{"compound": "SiO2 on strained Si0.75Ge0.25(110), lattice-matched in-plane to Si", "system": "Si dangling bond (backed by three Si, a centre of the Pb family) with added F near the interface, 0.8 Å into the Si0.75Ge0.25 from interface 2", "method": "HSE06", "remark": "one site in one model; the site was built around H, so may be tight; a lower structure may be missing; not checked against measurements", "binding energy (positive if bound) relative to interstitial F 9.5 Å into the Si0.75Ge0.25 (Fermi level at the VBM of Si0.75Ge0.25) [eV]": 2.43, "binding energy (positive if bound) relative to interstitial F 9.5 Å into the Si0.75Ge0.25 (Fermi level at mid-gap of Si0.75Ge0.25) [eV]": 2.88, "binding energy (positive if bound) relative to interstitial F 9.5 Å into the Si0.75Ge0.25 (Fermi level at the CBM of Si0.75Ge0.25) [eV]": 2.58}